## ion-pair process e⁻ + GeCl3(OAc)(g) → GeCl3⁻(g) + OAc⁺(g, rearranged) + e⁻
r2SCAN-D4//ωB97X-D3(BJ) results
remark: not checked against measurements
minimum energy thermochemically required for the reaction at 0 K: 7.62 eV